formula; space group; system; theory; remark; result
the second intermediate in the aqueous cleavage of the Si-O bond of Si(OH)2F-OSiH3 (a cluster model of SiO2) by acetic acid; -; "3 further explicit waters, etchant at 1 mol/L, associative path; at this point: adduct"; ωB97M-V/SMD//B3LYP-D4; -; "Wiberg bond index of the Si–O bond to the leaving group 0.42; IAO atomic charge at the Si centre 1.93 e; IAO partial charge of the leaving oxygen atom -0.85 e"
dissociation of adsorbed CCN into C2* and N* on Al-terminated RuAl(100); -; -; harmonic transition-state theory on RPBE//rev-vdW-DF2; a much lower path may exist; "log10(k1/s⁻¹), forward step, T = 200 °C -14.3; log10(k1/s⁻¹), forward step, T = 300 °C -9.6; log10(k1/s⁻¹), forward step, T = 400 °C -6.2; log10 of the reverse rate coefficient in s⁻¹ per surface site at 300 °C, for unit coverages of the reacting species -5.4"
bare TiN(100); -; "reaction BuCCH → C6H10* (in which its C bonds to the surface's N; BuCCH = 1-hexyne), 1.16 nm² cell"; r2SCAN+rVV10; -; C-N distance of the bond formed in the reaction, in the product geometry 1.44 angstrom
cubic CoSi2; Fm-3m, no. 225; cubic fluorite, compressed along [110] with the remaining strain components free to relax; r2SCAN; past the first instability in r2SCAN; "effective elastic modulus of the slowest sound wave at a compressive strain of 6% 27.3 GPa; effective elastic modulus of the slowest sound wave at a compressive strain of 10% 32.4 GPa; effective elastic modulus of the slowest sound wave at a compressive strain of 13% 32.3 GPa; effective elastic modulus of the slowest sound wave at a compressive strain of 20% 23.8 GPa"
InGaZnO4; P2/m; interstitial Ga, Ga and Zn ordered in rows, charge +2, spin 1/2, about Cs symmetry, nucleus: In with 4 O at 2.07 to 2.12 Å, 2 Ga at 2.47 to 2.92 Å and 2 Zn at 2.89 Å, part of the defect and with the most spin; r2SCAN on HSE06 geometries; this charge is never the stable one; "CQ(¹¹⁵In) -137 MHz; net spin within the atom's Voronoi cell 0.183 electrons"
the gas-phase oxidative addition RhCl(PF3) + SiH4 → RhH(SiH3)Cl(PF3); -; -; ωB97M-V on a saddle from the learned potential OrbMol-v2; "not checked against measurements; DFT didn't confirm this saddle"; electronic energy of the transition state for step 2 of 2 on the singlet pathway relative to the separated reactants -60.8 kJ mol⁻¹
B2 adsorbed on Ru/Si-terminated CsCl-type RuSi(110); -; -; rev-vdW-DF2; -; "minimum bond length from adsorbed-species boron to surface silicon 1.98 angstrom; minimum bond length from adsorbed-species boron to surface ruthenium 2.03 angstrom; B–B bond distance in the adsorbate 1.68 angstrom"
bond scission of adsorbed IrF3 that gives IrF2* and F* on iridium (111); -; -; RPBE//rev-vdW-DF2; -; activation energy from the adsorbed reactant 0.43 eV
freestanding Hf0.5Zr0.5O2 membrane with (111) faces and 5 cation layers, derived from the monoclinic P21/c polymorph; -; Hf planes alternating with Zr planes, NH3 coverage: 1 per 49 Å² cell on each face; r2SCAN+rVV10; "not checked against measurements; sensitive to the arrangement of H"; "magnitude of the vacuum-level step across the film 0.02 eV; ionization energy shift with respect to the bare film (referenced to the bulk band edge, average of both faces) -1.19 eV"
otherwise H-covered Si(001)-2×1; -; "band of the antisymmetric deformation of SiH3 bonded to Si (mixed with the antisymmetric deformation of SiH3 bonded to Ge; 2 modes per cell) at the reacting site after the step Si2H6(g) → SiH3* + SiH3* (at neighbouring atoms of two dimers in one row (bare Si and bare Ge)), 2.4 nm² cell"; PBEsol; "not checked against measurements; the product may have lower forms"; infrared band strength per cell for out-of-plane polarisation 4.4 km/mol
gas-phase dissociative ionization e⁻ + Cu(nacnac)(CO) → Cu(CO) + nacnac⁺ (rearranged) + 2 e⁻; -; nacnac: N,N'-dimethyl-2,4-pentanediiminato; r2SCAN-D4//ωB97X-D3(BJ); not checked against measurements; thermochemical threshold at 0 K 9.14 eV
two-step (AB) thermal ALD of Rh on single-crystal Rh(111), A = RhH(CO)4, B = N2O; -; doses: 10 Pa for 2 s then 100 Pa for 10 s, with 5 s purges; a mean-field microkinetic model on r2SCAN+rVV10//rev-vdW-DF2 (worse than guessing on published processes); "this model missed its lab check; the model has no sink for the precursor's carbon, so any that stays limits growth; no sign that the precursor is stable; the slab's lower magnetic state isn't used"; upper temperature limit of the ALD window (scanned from 50 to 400 °C) 100 °C